According to SevenNet-l3i5 (machine-learned potential), monoclinic gold indium gallium oxide (Au3In2GaO6) (C2/m) has a bulk modulus of 129 GPa.

According to DFT-r2SCAN, cubic gadolinium scandium carbide (Gd3ScC) (Pm-3m) has a bulk modulus of 63 GPa.

According to DFT-r2SCAN, monoclinic indium gallium vanadium oxide (InGaV2O8) (C2/m) has a bulk modulus of 100 GPa.

At the DFT-HSE06 level, trigonal sodium indium ruthenium hydride (NaInRuH6) (P312) shows a bulk modulus of 44 GPa.

According to DFT-PBEsol, monoclinic InAl3P2SbAs (Cm) has a bulk modulus of 69 GPa.

According to MACE-MPA-0 (machine-learned potential), Sc3AlO (Cmmm) has a bulk modulus of 85 GPa.

At the PET-MAD-S 1.6 (machine-learned potential) level, Mg2CdZnSe4 (Pmm2) shows a bulk modulus of 51 GPa.

At the DFT-PBEsol level, NaGeP (P3m1) shows a bulk modulus of 42 GPa.

According to DFT-PBEsol, cubic cesium tungsten bromide (Cs2WBr6) (Fm-3m) has a bulk modulus of 13 GPa.

According to DFT-HSE06, Ag4SrP2 (R-3m) has a bulk modulus of 68 GPa.

At the DFT-PBEsol level, cubic Y-Hf-Pd-Cu compound YHfPdCu (F-43m) shows a bulk modulus of 116 GPa.

According to DFT-PBEsol, tetragonal Au-Cu-Zn compound AuCu2Zn (I-4m2) has a bulk modulus of 156 GPa.

According to PET-OMAD-S (machine-learned potential), rhombohedral Ga2Al2BP5 (R3m) has a bulk modulus of 89 GPa.

At the DFT-PBEsol level, rhombohedral NaGeSb (R3m) shows a bulk modulus of 30 GPa.

According to DFT-PBEsol, orthorhombic cadmium magnesium telluride (Cd4MgTe5) (Imm2) has a bulk modulus of 40 GPa.

According to DFT-PBEsol, tetragonal W-Fe-Ir-Rh compound WFeIrRh (I-4m2) has a bulk modulus of 298 GPa.

At the MACE-MPA-0 (machine-learned potential) level, tetragonal La-Ag-Zn-Ga compound LaAgZnGa2 (I-4m2) shows a bulk modulus of 70 GPa.

According to PET-OMat-S (machine-learned potential), hexagonal silver boride (Ag2B) (P63/mmc) has a bulk modulus of 98 GPa.

According to DFT-PBEsol, tetragonal cadmium indium sulfide (Cd5In2S8) (I-4m2) has a bulk modulus of 45 GPa.

According to rev-vdW-DF2, AsP5 (Cm) has a bulk modulus of 33 GPa.

At the DFT-HSE06 level, rhombohedral Ca-Pd-Sn compound CaPd2Sn (R-3m) shows a bulk modulus of 52 GPa.

According to PET-MAD-S 1.6 (machine-learned potential), cubic Ta-Mo compound TaMo2 (Fd-3m) has a bulk modulus of 219 GPa.

According to DFT-PBEsol, NbIrGe (P-6m2) has a bulk modulus of 244 GPa.

According to DFT-PBEsol, tetragonal magnesium cadmium selenide (MgCd4Se5) (I-4m2) has a bulk modulus of 51 GPa.

At the DFT-r2SCAN level, cubic Pd-Al compound PdAl2 (Fm-3m) shows a bulk modulus of 121 GPa.

According to DFT-PBEsol, monoclinic In2AlAs2Sb (Cm) has a bulk modulus of 55 GPa.

At the PET-MAD-S 1.6 (machine-learned potential) level, orthorhombic zirconium niobium silicide (ZrNb2Si6) (C222) shows a bulk modulus of 148 GPa.

At the PET-OMAD-S+D3(BJ) (machine-learned potential) level, rhombohedral Ga7As2Sb5 (R3m) shows a bulk modulus of 55 GPa.

According to DFT-PBEsol, CuInGa4S8 (P-42m) has a bulk modulus of 48 GPa.

According to rVV10, monoclinic Te4SbAs3I4 (Cm) has a bulk modulus of 23 GPa.

At the DFT-HSE06 level, tetragonal zirconium copper germanide (ZrCu2Ge2) (I4/mmm) shows a bulk modulus of 130 GPa.

At the DFT-HSE06 level, RbK2NaBr4 (P2/m) shows a bulk modulus of 15 GPa.